Task: estimate the HSE06 ΔSCF on r²SCAN+rVV10 geometries result for a surface Ga atom (bonded to 3 N, and to O of the adsorbate; 0.1 Å below the adsorbate-free surface's top heavy atom) beside adsorbed atomic O on bare, unpassivated (10-10) GaN (coverage 1.01 × 10¹⁴ cm⁻²) (remark: its lab check passed, but had no case like this; its calibration, in a metal, may not carry over).
Answer: core-level Ga 2p3/2 binding energy (from the vacuum level of the adsorbate-free surface, calibrated to one measured line) 1122.06 eV

Task: estimate the PBEsol ΔSCF on r²SCAN+rVV10 geometries result for a Ga atom (in C2H6Ga; bonded to 2 C, and to 4 W of the surface) of the adsorbed product of the step GaMe3 → GaMe2* + Me* on W(110) (clean surface) (coverage 0.88 × 10¹⁴ cm⁻²) (remark: its lab check passed, but had no case like this; its calibration, in a metal, may not carry over; the product may have lower forms).
Answer: core-level Ga 2p3/2 binding energy (from the Fermi level, calibrated to one measured line) 1116.09 eV

Q: What does r²SCAN ΔSCF on r²SCAN+rVV10 geometries give for a surface Ga atom (bonded to 3 As, and to I of the adsorbate; 0.2 Å below the adsorbate-free surface's top heavy atom) beside reacted SiH2I2 (split into H2ISi (on As) and I (on Ga)) on bare, unpassivated (110) GaAs (coverage 0.74 × 10¹⁴ cm⁻²) (remark: its lab check passed, but had no case like this; its calibration, in a metal, may not carry over; other products may be lower)?
A: The core-level Ga 2p3/2 binding energy (from the vacuum level of the adsorbate-free surface, calibrated to one measured line) is 1122.01 eV.

Task: estimate the r²SCAN ΔSCF on r²SCAN+rVV10 geometries result for a surface Ga atom (bonded to 3 O, and to Cl of the adsorbate; level with the adsorbate-free surface's top heavy atom) beside reacted BCl3 (split into BCl2 (on Ga and O) and Cl (on Ga)) on beta-Ga2O3 (010) (clean surface) (coverage 0.73 × 10¹⁴ cm⁻²) (remark: its lab check passed, but had no case like this; the surface is metastable, as it has a lower form; its calibration, in a metal, may not carry over; other products may be lower).
Answer: core-level Ga 2p3/2 binding energy (from the vacuum level of the adsorbate-free surface, calibrated to one measured line) 1124.18 eV

Q: What does RPBE ΔSCF on r²SCAN+rVV10 geometries give for a Ga atom (in CH3Ga; bonded to C, and to 3 Pt of the surface) of reacted GaMe3 (split into CH3Ga (on Pt) and 2 × CH3 (on Pt)) on Pt(111) (clean surface) (coverage 0.94 × 10¹⁴ cm⁻²) (remark: its lab check passed, but had no case like this; its calibration, in a metal, may not carry over; other products may be lower)?
A: The core-level Ga 2p3/2 binding energy (from the Fermi level, calibrated to one measured line) is 1116.28 eV.